First-principles data

Within RPBE//rev-vdW-DF2, HCOOH* → CHOH* + O* on Mo(110) precovered with 5.3 Br/nm² (1.12 nm² surface supercell) (remark: the layer rearranges into a higher form than its reference, and a lower one may exist; an adsorbed state may be short-lived; the barrier may be too high, as the path starts above the reactants' lowest state) is found to have a reverse activation barrier from the separately adsorbed products of 1.14 eV.